- rhombohedral perovskite LaAlO3, Ca–Ca complex (Ca_La–Ca_La), ground-state structure at each charge state q: HSE (remark: rough, as the host's stress is far from linear; the supercell may bias an open shell's anisotropy; not checked against measurements) hydrostatic strain-induced shift in formation energy for charge state q = -1 at ΔV/V = -1.5%, with EF at the valence band maximum -72 meV, hydrostatic strain-induced shift in formation energy for charge state q = -1 at ΔV/V = +1.5%, with EF at the valence band maximum 65 meV, strain-induced shift in formation energy under +2% in-plane biaxial strain on (001), q = -1, EF = E_VBM -8 meV, ΔE_form (-1% strain, uniaxial stress ∥ [100], q = -1, EF at VBM, most stable orientation) -105 meV, ΔE_form (+1% strain, uniaxial stress ∥ [100], q = -1, EF at VBM, most stable orientation) -34 meV
- diamond cubic Si in Fd-3m, Te-vacancy complex (Te_Si–V_Si), ground-state structure at each charge state q: HSE (remark: the spin is unsure) formation energy relative to the unstrained crystal at -1.5% hydrostatic volume strain, defect charge 0 -49 meV, formation energy relative to the unstrained crystal at +1.5% hydrostatic volume strain, defect charge 0 26 meV, strain-induced change in formation energy of the defect in charge state 0, most favourable orientation, (001) biaxial strain of -2% -172 meV, strain-induced change in formation energy of the defect in charge state 0, most favourable orientation, (001) biaxial strain of +2% -19 meV, strain-induced shift in formation energy for the lowest-energy defect orientation, uniaxial stress along [110], -1% strain, q = 0 -48 meV, strain-induced shift in formation energy for the lowest-energy defect orientation, uniaxial stress along [110], +1% strain, q = 0 -13 meV
- 4H-SiC, Al–O complex (Al_Si–O_i), ground-state structure at each charge state q: HSE (remark: not checked against measurements) hydrostatic strain-induced shift in formation energy for charge state q = +1 at ΔV/V = -1.5%, with EF at the valence band maximum 277 meV, hydrostatic strain-induced shift in formation energy for charge state q = +1 at ΔV/V = +1.5%, with EF at the valence band maximum -269 meV, strain-induced shift in formation energy under -2% in-plane biaxial strain on (001), q = +1, EF = E_VBM 632 meV, strain-induced shift in formation energy under +2% in-plane biaxial strain on (001), q = +1, EF = E_VBM -492 meV, ΔE_form (-1% strain, uniaxial stress ∥ [100], q = +1, EF at VBM, most stable orientation) 145 meV, ΔE_form (+1% strain, uniaxial stress ∥ [100], q = +1, EF at VBM, most stable orientation) -101 meV
- wurtzite GaN, Zn–F complex (Zn_Ga–F_i), ground-state structure at each charge state q: HSE (remark: not checked against measurements) formation energy relative to the unstrained crystal at -1.5% hydrostatic volume strain, defect charge 0 222 meV, formation energy relative to the unstrained crystal at +1.5% hydrostatic volume strain, defect charge 0 -217 meV, strain-induced shift in formation energy under -2% in-plane biaxial strain on (001), charge state q = 0 521 meV, strain-induced shift in formation energy under +2% in-plane biaxial strain on (001), charge state q = 0 -530 meV, strain-induced shift in formation energy for the lowest-energy defect orientation, uniaxial stress along [100], -1% strain, q = 0 33 meV, strain-induced shift in formation energy for the lowest-energy defect orientation, uniaxial stress along [100], +1% strain, q = 0 -140 meV
- monoclinic ZrO2, Ge–Sr complex (Ge_Zr–Sr_Zr), ground-state structure at each charge state q: HSE (remark: the pair may not be bound; not checked against measurements) hydrostatic strain-induced shift in formation energy for charge state q = -4 at ΔV/V = -1.5%, with EF at the valence band maximum 458 meV, hydrostatic strain-induced shift in formation energy for charge state q = -4 at ΔV/V = +1.5%, with EF at the valence band maximum -414 meV, strain-induced shift in formation energy under -2% in-plane biaxial strain on (001), q = -4, EF = E_VBM 1098 meV, strain-induced shift in formation energy under +2% in-plane biaxial strain on (001), q = -4, EF = E_VBM -1021 meV, ΔEf (q = -4, EF = E_VBM) at -1% strain under uniaxial stress along [100] 261 meV, ΔEf (q = -4, EF = E_VBM) at +1% strain under uniaxial stress along [100] -270 meV
- baddeleyite-type HfO2, F–Y complex (F_O–Y_Hf), ground-state structure at each charge state q: HSE (remark: not checked against measurements) formation energy relative to the unstrained crystal at -1.5% hydrostatic volume strain, defect charge 0 125 meV, formation energy relative to the unstrained crystal at +1.5% hydrostatic volume strain, defect charge 0 -129 meV, strain-induced shift in formation energy under -2% in-plane biaxial strain on (001), charge state q = 0 215 meV, strain-induced shift in formation energy under +2% in-plane biaxial strain on (001), charge state q = 0 -221 meV, change in defect formation energy at -1% strain under uniaxial stress along [100], charge state 0 43 meV, change in defect formation energy at +1% strain under uniaxial stress along [100], charge state 0 -48 meV
- sphalerite (ZnS), Cl–Na complex (Cl_S–Na_Zn), ground-state structure at each charge state q: HSE (remark: not checked against measurements) formation energy relative to the unstrained crystal at -1.5% hydrostatic volume strain, defect charge 0 111 meV, formation energy relative to the unstrained crystal at +1.5% hydrostatic volume strain, defect charge 0 -111 meV, strain-induced change in formation energy of the defect in charge state 0, most favourable orientation, (001) biaxial strain of -2% 106 meV, strain-induced change in formation energy of the defect in charge state 0, most favourable orientation, (001) biaxial strain of +2% -136 meV, strain-induced shift in formation energy for the lowest-energy defect orientation, uniaxial stress along [110], -1% strain, q = 0 28 meV, strain-induced shift in formation energy for the lowest-energy defect orientation, uniaxial stress along [110], +1% strain, q = 0 -35 meV
- α-quartz SiO2, Mg–Mg complex (Mg_Si–Mg_Si), ground-state structure at each charge state q: HSE (remark: not checked against measurements) hydrostatic strain-induced shift in formation energy for charge state q = -2 at ΔV/V = -1.5%, with EF at the valence band maximum 85 meV, hydrostatic strain-induced shift in formation energy for charge state q = -2 at ΔV/V = +1.5%, with EF at the valence band maximum -88 meV, strain-induced shift in formation energy under +2% in-plane biaxial strain on (001), q = -2, EF = E_VBM -171 meV, ΔE_form (+1% strain, uniaxial stress ∥ [100], q = -2, EF at VBM, most stable orientation) -96 meV
- diamond-cubic Ge in Fd-3m, N on Ge's site next to a vacancy of Ge, in its lowest form at each charge: HSE (remark: the spin is unsure) hydrostatic strain-induced shift in formation energy for charge state q = -1 at ΔV/V = -1.5%, with EF at the valence band maximum -243 meV, hydrostatic strain-induced shift in formation energy for charge state q = -1 at ΔV/V = +1.5%, with EF at the valence band maximum 216 meV, E_f(ε) − E_f(0) for charge state q = -1 with EF at the VBM, biaxial strain ε = -2% in the (001) plane, most favorable orientation -591 meV, E_f(ε) − E_f(0) for charge state q = -1 with EF at the VBM, biaxial strain ε = +2% in the (001) plane, most favorable orientation 137 meV, ΔE_form (-1% strain, uniaxial stress ∥ [110], q = -1, EF at VBM, most stable orientation) -246 meV, ΔE_form (+1% strain, uniaxial stress ∥ [110], q = -1, EF at VBM, most stable orientation) -22 meV
- zincblende InP in F-43m, substitutional Mo impurity at the In site (Mo_In), ground-state structure at each charge state q: HSE (remark: the spin is unsure; a doubtful electronic state) formation energy relative to the unstrained crystal at -1.5% hydrostatic volume strain, defect charge 0 -67 meV, formation energy relative to the unstrained crystal at +1.5% hydrostatic volume strain, defect charge 0 65 meV, strain-induced shift in formation energy under -2% in-plane biaxial strain on (001), charge state q = 0 -105 meV, strain-induced shift in formation energy under +2% in-plane biaxial strain on (001), charge state q = 0 69 meV, change in defect formation energy at -1% strain under uniaxial stress along [110], charge state 0 -25 meV, change in defect formation energy at +1% strain under uniaxial stress along [110], charge state 0 24 meV
- c-In2O3, F–Zn complex (F_O–Zn_In), ground-state structure at each charge state q: HSE (remark: not checked against measurements) formation energy relative to the unstrained crystal at -1.5% hydrostatic volume strain, defect charge 0 -37 meV, formation energy relative to the unstrained crystal at +1.5% hydrostatic volume strain, defect charge 0 30 meV, strain-induced change in formation energy of the defect in charge state 0, most favourable orientation, (001) biaxial strain of -2% -79 meV, strain-induced change in formation energy of the defect in charge state 0, most favourable orientation, (001) biaxial strain of +2% 8 meV, strain-induced shift in formation energy for the lowest-energy defect orientation, uniaxial stress along [110], -1% strain, q = 0 -25 meV, strain-induced shift in formation energy for the lowest-energy defect orientation, uniaxial stress along [110], +1% strain, q = 0 -8 meV
- monoclinic Ga2O3, Ca–Cl complex (Ca_Ga–Cl_O), ground-state structure at each charge state q: HSE (remark: the supercell may bias an open shell's anisotropy; not checked against measurements) hydrostatic strain-induced shift in formation energy for charge state q = +1 at ΔV/V = -1.5%, with EF at the valence band maximum 396 meV, hydrostatic strain-induced shift in formation energy for charge state q = +1 at ΔV/V = +1.5%, with EF at the valence band maximum -390 meV, strain-induced shift in formation energy under -2% in-plane biaxial strain on (001), q = +1, EF = E_VBM 624 meV, strain-induced shift in formation energy under +2% in-plane biaxial strain on (001), q = +1, EF = E_VBM -534 meV, ΔEf (q = +1, EF = E_VBM) at -1% strain under uniaxial stress along [100] 62 meV, ΔEf (q = +1, EF = E_VBM) at +1% strain under uniaxial stress along [100] -61 meV